First-principles data

When hexagonal AlHfPt$_2$ (No. 194) is calculated with r2SCAN, the magnitude of e²qQ/h at the Al site is 14.7 MHz and the highest pure quadrupole resonance frequency of aluminum is 4.42 MHz.

When tetragonal Ni$_5$Mg$_2$GeB$_2$ (No. 127) is calculated with r2SCAN, the magnitude of e²qQ/h at the Ge site is 30.7 MHz, the highest pure quadrupole resonance frequency of germanium is 5.12 MHz, the principal EFG component V$_{zz}$ at the B site is -0.49 ×10²¹ V/m², the B-site field-gradient asymmetry parameter is 0.45, the magnitude of e²qQ/h at the B site is 0.479 MHz and the highest pure quadrupole resonance frequency of boron is 0.247 MHz.

We ran r2SCAN on hexagonal Al$_2$MnZr$_6$ (No. 189) and found that its magnitude of e²qQ/h at the Al site is 11.5 MHz and its highest pure quadrupole resonance frequency of aluminum is 3.44 MHz.

We ran r2SCAN on KFeAlH6 (P312) and found that its magnitude of e²qQ/h at the H site is 0.062 MHz and its highest pure quadrupole resonance frequency of hydrogen is 0.061 MHz.

We ran r²SCAN+U on monoclinic Ti$_2$Cr$_2$La$_2$CaO$_{12}$ (No. 5) and found that its magnitude of e²qQ/h at the Cr site is 26.5 MHz, its highest pure quadrupole resonance frequency of chromium is 13.3 MHz, its principal EFG component V$_{zz}$ at the Ti site is -0.74 ×10²¹ V/m², its Ti-site field-gradient asymmetry parameter is 0.65, its magnitude of e²qQ/h at the Ti site is 4.41 MHz and its highest pure quadrupole resonance frequency of titanium is 0.902 MHz.

When tetragonal InTaIr$_2$ (No. 123) is calculated with r2SCAN, the magnitude of e²qQ/h at the In site is 51.2 MHz and the highest pure quadrupole resonance frequency of indium is 8.54 MHz.

We ran r²SCAN+U on KLiPu2Cl8 (P2/m) and found that its magnitude of e²qQ/h at the Li site is 0.111 MHz and its highest pure quadrupole resonance frequency of lithium is 0.056 MHz.

We ran r2SCAN on rhombohedral AuSr$_2$O$_2$F (No. 166) and found that its magnitude of e²qQ/h at the O site is 7.06 MHz, its highest pure quadrupole resonance frequency of oxygen is 2.12 MHz, its principal EFG component V$_{zz}$ at the F site is -1.96 ×10²¹ V/m² and its F-site field-gradient asymmetry parameter is 0.00.

When K2Li2PuSe4 (C2/m) is calculated with r²SCAN+rVV10, the magnitude of e²qQ/h at the Li site is 0.042 MHz and the highest pure quadrupole resonance frequency of lithium is 0.022 MHz.

We ran r2SCAN on tetragonal Ru$_2$CaAs$_2$ (No. 139) and found that its magnitude of e²qQ/h at the Ru site is 18.4 MHz, its highest pure quadrupole resonance frequency of ruthenium is 5.53 MHz, its principal EFG component V$_{zz}$ at the As site is 8.61 ×10²¹ V/m², its As-site field-gradient asymmetry parameter is 0.00, its magnitude of e²qQ/h at the As site is 64.7 MHz and its highest pure quadrupole resonance frequency of arsenic is 32.4 MHz.

We ran r²SCAN+rVV10 on rhombohedral HgNa$_2$K$_2$Sb$_2$ (No. 166) and found that its magnitude of e²qQ/h at the Na site is 3.32 MHz, its highest pure quadrupole resonance frequency of sodium is 1.66 MHz, its principal EFG component V$_{zz}$ at the Sb site is 23.6 ×10²¹ V/m², its Sb-site field-gradient asymmetry parameter is 0.00, its magnitude of e²qQ/h at the Sb site is 310 MHz and its highest pure quadrupole resonance frequency of antimony is 93.1 MHz.

We ran r2SCAN on orthorhombic CrTaGe (No. 62) and found that its magnitude of e²qQ/h at the Cr site is 8.61 MHz, its highest pure quadrupole resonance frequency of chromium is 4.34 MHz, its principal EFG component V$_{zz}$ at the Ge site is -1.75 ×10²¹ V/m², its Ge-site field-gradient asymmetry parameter is 0.73, its magnitude of e²qQ/h at the Ge site is 8.28 MHz and its highest pure quadrupole resonance frequency of germanium is 1.32 MHz.

We ran r²SCAN+rVV10 on orthorhombic MgI$_2$·H$_2$O (No. 62) and found that its magnitude of e²qQ/h at the O site is 9.96 MHz and its highest pure quadrupole resonance frequency of oxygen is 2.80 MHz.

We ran r2SCAN on triclinic MgIn$_2$B$_2$O$_6$ (No. 2) and found that its magnitude of e²qQ/h at the In site is 410 MHz, its highest pure quadrupole resonance frequency of indium is 66.6 MHz, its principal EFG component V$_{zz}$ at the B site is 2.65 ×10²¹ V/m², its B-site field-gradient asymmetry parameter is 0.30, its magnitude of e²qQ/h at the B site is 2.60 MHz and its highest pure quadrupole resonance frequency of boron is 1.32 MHz.

When monoclinic BiBa$_6$As$_2$Cl$_3$ (No. 12) is calculated with r²SCAN+rVV10, the magnitude of e²qQ/h at the As site is 26.9 MHz and the highest pure quadrupole resonance frequency of arsenic is 13.5 MHz.

When tetragonal AlInAu$_2$Pd$_2$Hf$_2$ (No. 115) is calculated with r2SCAN, the magnitude of e²qQ/h at the In site is 36.9 MHz, the highest pure quadrupole resonance frequency of indium is 6.15 MHz, the principal EFG component V$_{zz}$ at the Al site is 0.53 ×10²¹ V/m², the Al-site field-gradient asymmetry parameter is 0.00, the magnitude of e²qQ/h at the Al site is 1.88 MHz and the highest pure quadrupole resonance frequency of aluminum is 0.564 MHz.

We ran r2SCAN on Sc2N (R-3m) and found that its magnitude of e²qQ/h at the N site is 0.365 MHz and its highest pure quadrupole resonance frequency of nitrogen is 0.274 MHz.

We ran r²SCAN+rVV10 on monoclinic MoV$_2$Te$_6$ (No. 12) and found that its magnitude of e²qQ/h at the Mo site is 3.21 MHz and its highest pure quadrupole resonance frequency of molybdenum is 0.856 MHz.

We ran r²SCAN+rVV10 on triclinic C$_{14}$H$_{32}$B$_2$MnO$_{18}$ (No. 2) and found that its magnitude of e²qQ/h at the B site is 3.01 MHz and its highest pure quadrupole resonance frequency of boron is 1.56 MHz.

When monoclinic Cr$_2$Sr$_2$BaO$_8$ (No. 5) is calculated with r²SCAN+U, the magnitude of e²qQ/h at the Sr site is 43.2 MHz, the highest pure quadrupole resonance frequency of strontium is 7.19 MHz, the principal EFG component V$_{zz}$ at the Cr site is 8.38 ×10²¹ V/m², the Cr-site field-gradient asymmetry parameter is 0.56, the magnitude of e²qQ/h at the Cr site is 30.4 MHz and the highest pure quadrupole resonance frequency of chromium is 16.0 MHz.

We ran r2SCAN on tetragonal NiFeYP$_2$ (No. 119) and found that its magnitude of e²qQ/h at the Ni site is 2.63 MHz, its highest pure quadrupole resonance frequency of nickel is 1.32 MHz, its principal EFG component V$_{zz}$ at the P site is 5.86 ×10²¹ V/m² and its P-site field-gradient asymmetry parameter is 0.30.

When tetragonal BeLi$_2$Br$_4$ (No. 121) is calculated with r²SCAN+rVV10, the magnitude of e²qQ/h at the Be site is 0.032 MHz, the highest pure quadrupole resonance frequency of beryllium is 0.016 MHz, the principal EFG component V$_{zz}$ at the Br site is 15.1 ×10²¹ V/m², the Br-site field-gradient asymmetry parameter is 0.56, the magnitude of e²qQ/h at the Br site is 113 MHz and the highest pure quadrupole resonance frequency of bromine is 59.1 MHz.

When monoclinic MnCu$_3$CsSe$_4$ (No. 11) is calculated with r2SCAN, the magnitude of e²qQ/h at the Mn site is 17.5 MHz and the highest pure quadrupole resonance frequency of manganese is 5.23 MHz.

When trigonal Sc$_2$SrS$_3$ (No. 164) is calculated with r2SCAN, the magnitude of e²qQ/h at the Sc site is 1.35 MHz and the highest pure quadrupole resonance frequency of scandium is 0.289 MHz.

When cubic Mo$_4$GaTe$_4$S$_4$ (No. 216) is calculated with r2SCAN, the magnitude of e²qQ/h at the S site is 9.01 MHz and the highest pure quadrupole resonance frequency of sulfur is 4.53 MHz.

When Li2CuTaSe4 (No. 111) is calculated with r²SCAN+rVV10, the magnitude of e²qQ/h at the Cu site is 7.79 MHz, the highest pure quadrupole resonance frequency of copper is 3.90 MHz, the principal EFG component V$_{zz}$ at the Ta site is -9.21 ×10²¹ V/m², the Ta-site field-gradient asymmetry parameter is 0.00, the magnitude of e²qQ/h at the Ta site is 706 MHz and the highest pure quadrupole resonance frequency of tantalum is 151 MHz.

We ran r²SCAN+rVV10 on monoclinic NbIn$_2$Cl$_6$ (No. 14) and found that its magnitude of e²qQ/h at the Nb site is 76.5 MHz and its highest pure quadrupole resonance frequency of niobium is 12.7 MHz.

When tetragonal GaRuMg (No. 107) is calculated with r2SCAN, the magnitude of e²qQ/h at the Ru site is 40.3 MHz, the highest pure quadrupole resonance frequency of ruthenium is 12.1 MHz, the principal EFG component V$_{zz}$ at the Ga site is 4.50 ×10²¹ V/m², the Ga-site field-gradient asymmetry parameter is 0.00, the magnitude of e²qQ/h at the Ga site is 18.6 MHz and the highest pure quadrupole resonance frequency of gallium is 9.30 MHz.

When HfNbGeC (P-3m1) is calculated with r2SCAN, the magnitude of e²qQ/h at the Nb site is 11.0 MHz, the highest pure quadrupole resonance frequency of niobium is 1.83 MHz, the principal EFG component V$_{zz}$ at the Ge site is -17.5 ×10²¹ V/m², the Ge-site field-gradient asymmetry parameter is 0.00, the magnitude of e²qQ/h at the Ge site is 83.0 MHz and the highest pure quadrupole resonance frequency of germanium is 13.8 MHz.

We ran r2SCAN on rhombohedral Zn$_2$CuMg$_4$ (No. 166) and found that its magnitude of e²qQ/h at the Zn site is 1.26 MHz and its highest pure quadrupole resonance frequency of zinc is 0.377 MHz.

We ran r²SCAN+rVV10 on orthorhombic InBiBa$_2$S$_5$ (No. 36) and found that its magnitude of e²qQ/h at the In site is 155 MHz and its highest pure quadrupole resonance frequency of indium is 24.5 MHz.

When hexagonal Zn$_3$AuRhNiZr$_3$ (No. 174) is calculated with r2SCAN, the magnitude of e²qQ/h at the Zn site is 7.60 MHz and the highest pure quadrupole resonance frequency of zinc is 2.03 MHz.